Simulation summary

Be4I5Br3 (P1), -1.5% biaxial strain in the (001) plane, other dimensions held; PBE+D3(BJ); theoretical minimum vertical band gap: 4.256 eV